Simulation summary

A two-dimensional (2D) nanosheet of antimony triselenide was studied in LDA, where its ionization potential equals 5.33 eV. Within PBEsol, a neutral vacancy on the Sn sublattice in orthorhombic Ti-Zn-Sn compound Ti2ZnSn (space group Pmmm) (32-atom supercell) is found to have a N(E) within ~0.4 eV of EF of 0.878 states/eV per atom. A (100)-oriented surface of tetragonal indium bismuthide (space group P4/nmm) (9.8 Å slab) was studied in PBE (remark: doubtful: it includes the strain energy of another functional's geometry), where its specific surface energy equals 0.37 J/m². A (110)-oriented surface of tetragonal ordered Ge0.5Si0.5O2 (space group I41md) (6.5 Å slab) was studied in rigid-ion Morse (force field), where its specific surface energy equals 1.87 J/m². Within PET-OMAD-S (machine-learned potential), tetragonal ordered Ta0.5Nb0.5Se4 (space group P422) is found to have a V/N of 22.0 A^3/atom. A (100) film of TiNbO4 (about 10 Å thick ({110} on the underlying tetragonal axes), with Se for the outermost O) was studied in PBE, where its magnetic moment per atom equals 0.06 μB/atom. Ni on the Co site (site 1 of 2) in hexagonal ordered W0.5Mo0.5Co3 (space group P-6m2) (dopant: Ni, 5.56%) was studied in PBE, where its N(E) within ~0.4 eV of EF equals 0.910 states/eV per atom, its spin polarization ratio near the Fermi energy equals -5.52 %, its cell spin magnetic moment equals 4.713 μ_B and its largest atomic spin magnetic moment equals 0.393 μ_B. A (11-20)-oriented surface of trigonal GeSi2 (space group P-3m1) (3.9 Å film with H-terminated surfaces) was studied in SCAN, where its E_vac − E_CBM equals 2.90 eV. Within PBE+D3(BJ), monoclinic Bi2Sb2S3Te3 (space group Cm) is found to have a length of lattice vector a of 19.41 angstrom, a unit-cell parameter b of 4.141 angstrom, a c-axis lattice parameter of 7.169 angstrom, a mass per unit volume of 6.613 g cm⁻³, a mean NN distance of 2.824 angstrom and a β angle of the conventional unit cell of 96.28 degrees. Within PBE, In on the Ge site in antifluorite magnesium germanide (1 of 16 replaced) (remark: doubtful: the cell isn't fully relaxed) is found to have an energy of substitution of 0.97 eV. Within PBEsol, HgZnSeSO8 (space group Pm) (remark: doubtful: the cell and its end members may not have kept one structure) is found to have a mixing energy relative to HgZnSe2O8 and HgZnS2O8 in the Pm structure of -6.232 meV per atom. Within PBEsol, vanadium on the Cr site in orthorhombic lithium chromate (space group Cmcm) (dopant: V, 25%) is found to have a cell spin magnetic moment of 0.983 μ_B and a largest atomic spin magnetic moment of 0.201 μ_B. Within SCAN, tetragonal Ba3HfNb2O9 (barium hafnium niobium oxide) (space group P4/mmm) is found to have a N(E) within ~0.4 eV of EF of 0.177 states/eV per atom. N on the O site in stishovite (silicon dioxide) (space group P42/mnm) (1 of 16 replaced) was studied in LDA (remark: doubtful: it includes the strain energy of another functional's geometry), where its energy of substitution equals 4.90 eV. Ca on the Lu site in trigonal LuYO3 (lutetium yttrium oxide) (space group P3m1) (1 of 6 replaced) was studied in SevenNet-l3i5 (machine-learned potential), where its energy of substitution equals 3.57 eV. Within PBE+D3(BJ), monoclinic In4Te2SeS (space group Pm) is found to have a ΔEf of -0.38 eV/atom. Sb on the S site (4-fold site) in monoclinic CdBiS2Br (space group C2/m) (1 of 12 replaced) was studied in r²SCAN, where its cell spin magnetic moment equals 1 μ_B and its largest atomic spin magnetic moment equals 0.254 μ_B. A neutral vacancy on the Sn sublattice in orthorhombic SnHfO4 (tin hafnium oxide) (space group Cmmm) (24 atoms per supercell, pure elements as reference) was studied in PBEsol, where its formation energy E_f equals 12.18 eV. Within r²SCAN, In substituting for Ca in anhydrite (CaSO4) (space group Cmcm) (1 in 8) (remark: doubtful) is found to have a largest atomic spin magnetic moment of 0.286 μ_B. Within PBEsol, Cd on the Ga site in tetragonal Ga2S2Te (space group I41md) (1 of 12 replaced) is found to have an energy of substitution of 1.25 eV. Within PBEsol+D3(BJ), tetragonal NaAgAu2F8 (sodium silver gold fluoride) (space group I422) is found to have a Debye characteristic temperature from elastic data of 221.6 K. A neutral vacancy on the N sublattice (site 8 of 8) in monoclinic Ge2SiN4 (space group Pm) (28-atom supercell) was studied in PBEsol (remark: doubtful), where its cell spin magnetic moment equals 0.279 μ_B and its largest atomic spin magnetic moment equals 0.019 μ_B. Within r²SCAN, La2Sn (space group P63/mmc) (remark: doubtful) is found to have a N(E) within ~0.4 eV of EF of 1.311 states/eV per atom. A (100)-oriented surface of orthorhombic Ni2GaSb (nickel gallium antimonide) (space group Pmn21) (7.3 Å slab) was studied in PBEsol, where its N(E) within ~0.2 eV of EF equals 0.727 states/eV per atom. GaAlNAs (space group P3m1) was studied in PET-OMat-S (machine-learned potential), where its V/N equals 16.5 A^3/atom. Pb4SeS3 (space group Pm-3m) was studied in PBE, where its max. Γ phonon freq. (computed cell) equals 101.9 1/cm. The (11-20) surface of InGaPSb (space group P3m1) (4.2 Å film) was studied in PBEsol, where its calculated Eg equals 1.60 eV. A two-dimensional (2D) nanosheet of monoclinic CdMnCl4 (cadmium manganese chloride) (space group C2/m) (number of layers: 1) was studied in rev-vdW-DF2, where its energy of cleavage equals 0.20 J/m². Within PBEsol, a (11-20)-oriented surface of rhombohedral Ru-Cu-Al compound RuCuAl4 (space group R-3m) (4.1 Å slab) (remark: doubtful: it includes the strain energy of another functional's geometry) is found to have a specific surface energy of 1.51 J/m². Within MACE-MPA-0 (machine-learned potential), rhombohedral YScInAlO6 (space group R3) is found to have a V/N of 12.1 A^3/atom. Within PBEsol, a (010)-oriented surface of monoclinic ZrTiSiGe (space group P21/m) (7.4 Å slab) is found to have a N(E) within ~0.2 eV of EF of 0.651 states/eV per atom. Within RPBE, YCrO3 (space group Pnma) (remark: not the ground state) is found to have a calculated Eg of 1.20 eV.